First-principles data

We ran DFT (r2SCAN) on BaCd(SO4)2 in C2/m and found that its m$_e$* is 0.60 m₀.
When AmTiO$_3$Cl in C2/m, #12 is calculated with DFT (r2SCAN), the m$_e$* is 4.60 m₀.
When CaAg2US4 in Cm is calculated with DFT (r2SCAN), the m$_e$* is 5.70 m₀.
When K$_3$SiS$_3$ in C2/m, #12 is calculated with r²SCAN+rVV10, the m$_e$* is 0.63 m₀.
When TeOF2 in Pca21 is calculated with r²SCAN+rVV10, the m$_e$* is 0.71 m₀.
We ran DFT (r2SCAN) on BaCd(SeO$_3$)$_2$ in Pnma, #62 and found that its m$_e$* is 2.20 m₀.
We ran DFT (r2SCAN) on Mg$_3$B$_7$O$_{13}$Br in F$\bar{4}$3c, #219 and found that its m$_e$* is 0.58 m₀.
We ran DFT (r2SCAN) on SrSnO$_3$ in C2/m, #12 and found that its m$_e$* is 0.36 m₀.
We ran DFT (r2SCAN) on LiIn$_2$GaF$_6$ in Fm$\bar{3}$m, #225 and found that its m$_e$* is 0.48 m₀.
We ran r²SCAN+U on Li$_2$NiMn(PO$_4$)$_2$ in P2$_1$/m, #11 and found that its m$_e$* is 8.90 m₀.
We ran DFT (r2SCAN) on CsInP2O7 in P21/c and found that its m$_e$* is 0.51 m₀.
When Rb$_3$Hg$_2$F$_9$ in P$\bar{3}$m1, #164 is calculated with DFT (r2SCAN), the m$_e$* is 1.70 m₀.
We ran r²SCAN+rVV10 on P5N5Br10 in P-1 and found that its m$_e$* is 3.40 m₀.
When C$_{20}$H$_{12}$Cl$_2$N$_2$Pd in P$\bar{1}$, #2 is calculated with r²SCAN+rVV10, the m$_e$* is 2.40 m₀.
When FePO$_4$ in P$\bar{1}$, #2 is calculated with r²SCAN+U, the m$_e$* is 42.00 m₀.
When Na$_3$Ce$_2$TiS$_6$ in C2/m, #12 is calculated with DFT (r2SCAN), the m$_e$* is 3.80 m₀.
When PdGa$_2$Br$_4$Cl$_4$ in C2/m, #12 is calculated with r²SCAN+rVV10, the m$_e$* is 4.50 m₀.
When Rb$_4$PrAc$_3$O$_8$ in R$\bar{3}$m, #166 is calculated with DFT (r2SCAN), the m$_e$* is 0.48 m₀.
When K$_3$Sc(BO$_3$)$_2$ in P$\bar{3}$m1, #164 is calculated with DFT (r2SCAN), the m$_e$* is 0.67 m₀.
When TlAuBr$_6$ in P$\bar{1}$, #2 is calculated with r²SCAN+rVV10, the m$_e$* is 0.94 m₀.
We ran r²SCAN+rVV10 on C$_3$H$_2$CuN$_7$ in P2$_1$/c, #14 and found that its m$_e$* is 6.50 m₀.
When EuGa$_2$(SeO$_3$)$_4$ in P2/m, #10 is calculated with DFT (r2SCAN), the m$_e$* is 0.66 m₀.
We ran r²SCAN+rVV10 on LaNdH2I4 in P-6m2 and found that its m$_e$* is 1.90 m₀.
When Ca4GeSi in R-3m is calculated with DFT (r2SCAN), the m$_e$* is 0.49 m₀.